pentatitanium trisilicide (Ti₅Si₃) (P6₃/mcm), vacancy-mediated Sb diffusion, begun from Sb on an Ti site and an Ti vacancy, lowest pair configuration with Sb relocated to an Si site by DFT (r2SCAN) -> local magnetic moment on Sb in the most stable configuration 0 Bohr magnetons, defect relaxation volume in the ground state -1.4 Å^3, d_min(Sb-Ti) in the lowest-energy configuration 2.66 Å, d_min(Sb-Si) in the lowest-energy configuration 2.79 Å